Q: What does PBEsol give for TiPtSi (space group P63mc)?
A: The ΔH_f is -0.99 eV per atom.

Q: What does r2SCAN give for GaNiPdTi (space group F-43m, #216)?
A: The density of states within about 0.2 eV of the Fermi energy is 0.790 states/eV per atom, the average v_F is 3.021 10⁵ m/s, the G_VRH is 31.41 GPa, the Young's modulus (Voigt–Reuss–Hill average) is 88.97 GPa, the C11 is 188.3 GPa and the C12 is 171.2 GPa.

Task: estimate the r2SCAN result for Co5Mn2 (space group R-3m, #166).
Answer: mass per unit volume 8.229 g/cc, average nearest-neighbour interatomic distance 2.495 angstrom, lattice constant a 2.554 angstrom, unit-cell edge length c 43.35 angstrom and ⟨d_NN⟩ (Mn site, 12-fold coordination) 2.591 angstrom

Task: estimate the PBEsol result for a 2D slab of S4Se2Sn3 (+1.5% in-plane biaxial strain).
Answer: calculated lowest direct bandgap 0.987 eV